Formula & Symmetry & System & Method & Remark & Result \\
\hline
the reaction MoH2Cp2* → MoHCp2* + H* on Mo(110) precovered with 11.4 NH per nm² & - & 1.75 nm² cell & r2SCAN+rVV10//rev-vdW-DF2 & the same calculation in rev-vdW-DF2 missed its lab check on clean surfaces' barriers & apparent activation energy relative to the gas-phase reactant 0.86 eV \\
pristine TiN(100) & - & reaction Mo(PhEt)2 → Mo(PhEt)* + PhEt* (Mo(PhEt)2 = bis(ethylbenzene)molybdenum) at a full inhibitor layer of trimethoxy(propyl)silane (bound by Si(nPr)(OMe)3 → SiC5H13O2* + CH3O*; 1.7 per nm²), 1.78 nm² cell, gas at 10 Pa & transition-state theory on r2SCAN+rVV10 & not checked against measurements; from a constrained structure, not a true saddle; with estimated vibrations & log10(A / s⁻¹) for the reaction from the adsorbed state at 250 °C 12.8; log k (base 10, k in s⁻¹) for the surface reaction from the adsorbed state at 250 °C -32.3 \\
an O vacancy holding one H in amorphous In-Sn-Zn oxide (In:Sn:Zn = 3:1:2) & - & mean over sites & r2SCAN meta-GGA & a learned potential made the glass; not checked against measurements & energy change per H on filling the vacancy from H₂ gas (negative if energy is released), charge state 0 when empty and +1 when filled, EF = EC -0.77 eV; energy change per H on filling the vacancy from H₂ gas (negative if energy is released), charge state +2 when empty and +1 when filled, EF = EC 0.20 eV \\
gas-phase dissociative electron attachment e⁻ + ZnEt(NHMe) → Zn(NHMe)⁻ + C2H5 & - & - & PBE0-D3(BJ)//ωB97X-D3(BJ) & not checked against measurements & thermodynamic energy threshold E_thr at 0 K 1.66 eV \\
reaction Rh(acac)(cod)* → Rh(cyclo[CH2CH2CHCHCH2CHCHCH])(acac)* + H* on Rh(111) precovered with 10.2 H per nm² & - & 1.57 nm² cell, acac: acetylacetonate, cod: 1,5-cyclooctadiene & r2SCAN+rVV10//rev-vdW-DF2 & the same calculation in rev-vdW-DF2 missed its lab check on clean surfaces' barriers; the slab's lower magnetic state isn't used & transition-state energy relative to the adsorbed reactant 0.88 eV \\
α-quartz SiO₂ & P3₂21 & Ge(Si)-Hᵢ, charge +1, C1 symmetry, atom: the defect's H, with 1 O as neighbours & r2SCAN meta-GGA & - & H...O separation to the closest acceptor toward which the O-H bond is directed 1.94 angstrom; R(O···O) to the nearest acceptor faced by the O–H group 2.94 angstrom; angle at H between the donor O and the nearest acceptor (O) that the O-H group faces 179 ° \\
gaseous n-C6H14 & - & name: hexane & ωB97X-D3(BJ) & - & zero point energy (ZPE) 5.180 eV \\
amorphous-phase MgAl₂O₄ & - & reaction Mg-O + H2O → Mg-OH + H-O of one molecule with one Mg-O bond, at one 2.08 Å bond picked as typical, with the attacked Mg bonded to 5 O, and the leaving O to 1 Al and 3 Mg at angles of 89°, 109° and 128° to the bond, with the molecule beside it, before it reacts & r2SCAN+rVV10 & a learned potential made the glass; other bonds change too & internuclear distance r between the attacked magnesium and the leaving oxygen 2.11 angstrom; interatomic distance from the attacked Mg center to the O of the reacting molecule 3.46 angstrom; O(molecule)–H(transferred) distance 0.98 angstrom; separation between the departing oxygen and the hydrogen being transferred 1.76 angstrom \\
clean AlAs(110) & - & band of the bend of AsH bonded to Al and C (mixed with the skeletal bend at C bonded to As and three C; the lower in wavenumber of 2 such; one mode per cell) at the reacting site after the step AsH2C(CH3)3(g) → AsHC(CH3)3* + H* (at two bonded surface atoms (bare Al and bare As)), 1.4 nm² cell & DFT (PBEsol) & not checked against measurements; the product may have lower forms & IR intensity per cell with the field normal to the surface 0.8 km/mol \\
an antiparallel bilayer of GaS on H-MoTe2 in AbA AccA stacking & - & sites lettered from the bottom, anions in capitals, strained to a common lattice & optB86b-vdW & not checked against measurements; sensitive to the choice of valence shells & energy relative to AbA BaaB stacking 71.31 meV per unit cell; interlayer distance between facing atomic planes 3.930 angstrom \\
low-density a-InGaZnO₄ (ρ = 4.75 g/cm³) & - & O atom (neighbours Zn at 1.94 Å (which has 3 O), Zn at 2.06 Å (3 O), In at 2.20 Å (5 O), In at 2.21 Å (5 O); 2.78 Å from the defect) at an O vacancy (charge +2; the missing O was bonded to 1 In and 3 Zn; nearest metals In at 2.0 Å, Zn at 2.0 Å, Zn at 2.3 Å, Zn at 3.1 Å and Zn at 3.2 Å) & LAK ΔSCF on r2SCAN geometries & not checked against measurements; a learned potential made the glass; without the cell's charged background, about 0.2 eV higher per unit of positive charge & XPS chemical shift ΔEb of the O 1s level relative to its mean in the defect-free film 0.47 eV \\
C6H6 adsorbed on Si-terminated C54-TiSi2(111) precovered with 17.6 Si per nm² & - & 1.82 nm² cell & rev-vdW-DF2 & the layer is metastable & C–C bond length in the adsorbate 1.40 angstrom \\
gas-phase dissociative electron attachment e⁻ + allyl → C2H3 + CH2⁻ & - & parent molecule: allyl radical & r2SCAN-D4//ωB97X-D3(BJ) & not checked against measurements & thermodynamic energy threshold E_thr at 0 K 4.62 eV \\
single Li atom adsorbed on unsupported monolayer h-BN with an O-substituted B vacancy (3 rim sites occupied by O) & - & - & r2SCAN+rVV10 & this method missed its lab check & binding energy at the global-minimum site with respect to the free atom, positive if bound 1.08 eV; saddle-point energy for permeation relative to the free atom -0.14 eV; E_f at the lowest-energy site (μ_Li = bulk Li) 0.54 eV; transition-state energy for passing through the sheet, relative to bulk Li 1.48 eV; ΔE_min (ref. adatom on pristine sheet) -0.93 eV; energy change from an adatom on the pristine sheet to the transition state for crossing the sheet 0.00 eV \\
loss of one H atom from adsorbed CH₃CH₂C to the Co(0001) surface, leaving CH₃CHC* and H* & - & - & RPBE//rev-vdW-DF2 & - & transition-state energy relative to the adsorbed reactant 0.81 eV \\
Co on W's site beside a vacancy of Se in free-standing monolayer 2H-WSe2 & - & - & HSE06 hybrid DFT & such values missed their lab check & ε(0/+) − Ev 0.29 eV; donor ionization energy (0/+) 1.79 eV; position of the +1/0 defect transition level relative to E_vac -5.18 eV; acceptor ionization energy (-/0) 1.23 eV; Ec − ε(-/0) 0.84 eV; position of the 0/-1 defect transition level relative to E_vac -4.24 eV \\
Si₀.₅Ge₀.₅(100) (2×1) reconstruction with one Cl on each atom of the dimers & - & etch step (*Ge)(*GeCl)(*Si)SiCl → the surface without it + SiCl2(g) (SiCl2 leaving, with its neighbour's Cl), 1.22 nm² cell & RPBE//r2SCAN+rVV10 & r2SCAN+rVV10 missed its lab check on desorption; for the first to leave a perfect terrace; one random arrangement of the alloy; other bonds change too & ΔE to the separated products 2.61 eV \\
a-InGaZnO (In:Ga:Zn = 3:1:2) & - & H atom (neighbours In at 1.78 Å (which has 4 O), In at 2.29 Å (5 O); nearest O at 2.52 and 2.97 Å) at an O vacancy holding one H (charge +1; as H on metal; the missing O was bonded to 2 In and 1 Ga; nearest metals In at 2.0 Å, In at 2.4 Å, Ga at 2.4 Å, Ga at 3.2 Å and Zn at 3.5 Å) & HSE06 on r2SCAN geometries & such values missed their lab check, which had only other elements; a learned potential made the glass & ²H QCC (C_Q) 0.061 MHz; asymmetry ηQ of the quadrupole coupling tensor 0.09 \\
the 180° domain wall on (010) in polar orthorhombic (Pca21) HfO2 & - & with the tetragonal pattern reversed and the polar layers in register, which is locally Pbca, at +1% biaxial strain across the polar axis & r2SCAN+rVV10 & - & Hf mean bond length (domain interior) 2.153 angstrom; average hafnium bond length at the domain wall 2.151 angstrom; avg. Hf bond length, DW migration TS 2.181 angstrom \\
diamond cubic Si & Fd-3m & S on Si's site, charge +1, spin 1/2, about C3v symmetry, nucleus: Si with 4 Si at 2.35 to 2.37 Å, 2.35 Å from the atom with the most spin, mean of 9 alike & DD-PBE0 on HSE06 geometries & - & net spin within the atom's Voronoi cell 0.009 electrons \\
the reaction cyclo[CH2CH2CH2CHCH]* → cyclo[CH2CH2CHCHCH]* + H* on Cu(111) & - & - & optB88-vdW//rev-vdW-DF2 & not checked against measurements & reaction energy for separately adsorbed reactants and products 0.75 eV \\
cation–anion codoped Pca2₁ Hf₀.₅Zr₀.₅O₂ (Gd on 6.25% of cation sites, F on 3.12% of anion sites) & - & stress-free, one quasi-random Hf15Zr15Gd2O62F2 cell, uniform polarization reversal through the tetragonal structure & r2SCAN meta-GGA & not checked against measurements & activation barrier for ferroelectric switching 57.2 meV per formula unit; E_reversed − E_initial (dopants fixed in place) 13.5 meV per formula unit; ferroelectric polarization Ps along c, half of the total reversal 2P_s 48.2 μC/cm² \\
gas-phase ion-pair formation e⁻ + CrCp2 → CrCp⁺ + Cp⁻ + e⁻ & - & - & ωB97M-V//ωB97X-D3(BJ) & not checked against measurements & thermodynamic energy threshold E_thr at 0 K 8.30 eV \\
the gas-phase dissociative ionization e⁻ + MoO(acac)2 → MoO(acac) + acac⁺ (rearranged) + 2 e⁻ & - & acac: acetylacetonato & r2SCAN-D4//ωB97X-D3(BJ) & not checked against measurements; a ground state's spin is unsure & thermodynamic energy threshold E_thr at 0 K 12.47 eV \\
Si vacancy near the SiO₂/4H-SiC interface, with SiO₂ on both polar faces & - & 0.7 Å into the 4H-SiC from interface 1, the Si face, (0001), of 4H-SiC against SiO2, at a site bonded to 3 C + 1 O & TASK & one site in one model; includes a wider rearrangement of the stack; its rebonding leaves an atom further out short of a bond; not converged with the cell's size; a broken-symmetry spin state; the same calculation in HSE06 missed its lab check & defect effective U parameter centered on charge state -2 0.81 eV \\
organosilicate glass (SiCOH) with CH3/Si = 1 (Si₂₂C₂₂O₃₃H₆₆ model) & - & one H2O molecule & PBE0-D3(BJ) on r2SCAN+rVV10 geometries & not checked against measurements; the glass is a bond-switching model; in some cells a lower path may be missing & median activation energy of permeability for 5 model cells (peak of the lowest-barrier path across the glass, gas-phase reference) -0.08 eV; 5-cell median of the bottleneck energy on the easiest diffusion path through the glass, relative to the most stable site 0.43 eV \\
AlN & - & Coᵢ defect, in the lowest form on its migration path & DFT (PBEsol) & the supercell may bias an open shell's anisotropy; not checked against measurements & minimum principal component of the elastic dipole tensor, charge state +1, Fermi level at the valence band maximum (positive for expansion) 8.8 eV; intermediate principal value of the force dipole tensor (elastic dipole, positive for dilation of the crystal) in the +1 charge state, EF at the valence band top 8.8 eV; highest elastic dipole principal value for the defect with charge +1, Fermi level at the top of the valence band (expansion positive) 12.1 eV \\
gas-phase dissociation ZrEt4⁺ (rearranged) → ZrEt3⁺ (rearranged) + C2H5 & - & - & ωB97M-V//ωB97X-D3(BJ) & not checked against measurements & dissociation energy at 0 K 0.68 eV \\
platinum adatom on tungsten (110) & - & - & r2SCAN+rVV10 & - & d_min(adatom–W) at the saddle point of the lowest-energy hopping path 2.46 angstrom; vertical distance above the clean surface's outermost atom at the saddle of the minimum-barrier hop 2.00 angstrom; QTAIM (Bader) charge at the saddle point of the lowest-barrier hop -0.76 e; magnitude of the Hirshfeld atomic spin population N↑ − N↓ of the adatom at the easiest hop's saddle point 0.00 μB \\
the gas-phase dissociative ionization e⁻ + Mg(iPr-amd) → Mg⁺ + iPr-amd + 2 e⁻ & - & iPr-amd: N,N'-diisopropylacetamidinato & B2GP-PLYP-D3(BJ)//ωB97X-D3(BJ) & not checked against measurements & thermodynamic energy threshold E_thr at 0 K 10.22 eV \\
nickel adatom on ruthenium (0001) & - & - & transition-state theory on PBEsol with r2SCAN+rVV10's prefactor & the same calculation in r2SCAN+rVV10 missed its lab check on barriers & surface-diffusion hop rate per path, lowest-barrier direction, 25 °C 9.5e+07 s⁻¹; surface-diffusion hop rate per path, lowest-barrier direction, 100 °C 7.9e+08 s⁻¹; surface-diffusion hop rate per path, lowest-barrier direction, 250 °C 8.9e+09 s⁻¹; surface-diffusion hop rate per path, lowest-barrier direction, 400 °C 3.4e+10 s⁻¹ \\
an O vacancy near the interface of Al2O3 on Al0.25Ga0.75N(0001) & - & 3.2 Å into the amorphous Al2O3 from interface 2, the N face, (000-1), of Al0.25Ga0.75N against Al2O3, at a site bonded to 3 Al & r2SCAN meta-GGA & one site in one model; shallow levels aren't counted; includes a wider rearrangement of the stack; a lower structure may be missing & preferred charge state in the p-type limit (Fermi level at the Al₀.₂₅Ga₀.₇₅N VBM) 2 e; stable charge state at the CBM of Al₀.₂₅Ga₀.₇₅N 0.00 e \\